Computed values

Compound  System  Functional  Remark  Result
the reaction N2O* → N2* + O* on Rh(111) precovered with 9.9 CO per nm²  1.01 nm² cell  harmonic transition-state theory on r2SCAN+rVV10//rev-vdW-DF2  the same calculation in rev-vdW-DF2 missed its lab check on clean surfaces' barriers; the saddle is mainly another motion than the bond's breaking; the slab's lower magnetic state isn't used  decadic logarithm of the forward rate coefficient in s⁻¹ at 200 °C 2.8; decadic logarithm of the forward rate coefficient in s⁻¹ at 300 °C 4.4; decadic logarithm of the forward rate coefficient in s⁻¹ at 400 °C 5.5; log₁₀(k_−1/s⁻¹), reverse step, per site with θ = 1 for each reacting adsorbate, T = 300 °C -12.8; log10 of the reactive sticking coefficient at 300 °C, neglecting site blocking by the layer -5.0
SiH2OC(CH3)(CHC(CH3)(O))(a) → SiHOC(CH3)(CHC(CH3)(O))(a) + H(a) on platinum(111)  -  harmonic transition-state theory on optB88-vdW//rev-vdW-DF2  the same calculation in rev-vdW-DF2 missed its lab check on barriers; the saddle is mainly another motion than the bond's breaking  decadic logarithm of the forward rate coefficient in s⁻¹ at 200 °C 11.7; decadic logarithm of the forward rate coefficient in s⁻¹ at 300 °C 11.9; decadic logarithm of the forward rate coefficient in s⁻¹ at 400 °C 12.1; log₁₀(k_−1/s⁻¹), reverse step, per site with θ = 1 for each reacting adsorbate, T = 300 °C 3.2
the reaction NiH(tmeda)Cl* → Ni(tmeda)Cl* + H* on Al-terminated NiAl(100)  tmeda: tetramethylethylenediamine  harmonic transition-state theory on RPBE//rev-vdW-DF2  -  decadic logarithm of the forward rate coefficient in s⁻¹ at 200 °C 8.6; decadic logarithm of the forward rate coefficient in s⁻¹ at 300 °C 9.5; decadic logarithm of the forward rate coefficient in s⁻¹ at 400 °C 10.1; log₁₀(k_−1/s⁻¹), reverse step, per site with θ = 1 for each reacting adsorbate, T = 300 °C 9.5
reaction AlH2(N(CH3)2)* → AlH2* + N(CH3)2* on Al/Cu-terminated η2-CuAl(001) (axes b < c < a)  -  harmonic transition-state theory on rev-vdW-DF2  this method missed its lab check on barriers  decadic logarithm of the forward rate coefficient in s⁻¹ at 200 °C 2.0; decadic logarithm of the forward rate coefficient in s⁻¹ at 300 °C 4.0; decadic logarithm of the forward rate coefficient in s⁻¹ at 400 °C 5.3; log₁₀(k_−1/s⁻¹), reverse step, per site with θ = 1 for each reacting adsorbate, T = 300 °C 7.5; reactive sticking coefficient at 300 °C (log10) 0.0